Simulation summary

When the reaction [C6H6N]* + HfCl4 → Cl* + [C6H6N]HfCl3 at a full inhibitor layer of aniline (bound by aniline + OH* → C6H6N* + H2O; 4.2 per nm²), less one molecule per cell, on amorphous HfO2 surface bearing 6.7 OH groups per nm² (10 Pa gas pressure, 1.19 nm² cell) is calculated with transition-state theory on r²SCAN+rVV10 (remark: not checked against measurements; from a constrained structure, not a true saddle; one patch of a glass that a learned potential made; the products lie above the transition state; with estimated vibrations), the log10 of the net rate per site in s⁻¹, ignoring competing reactions (150 °C) is 0.6, the log10 of the net rate per site in s⁻¹, ignoring competing reactions (250 °C) is 0.2 and the log10 of the net rate per site in s⁻¹, ignoring competing reactions (350 °C) is 0.0.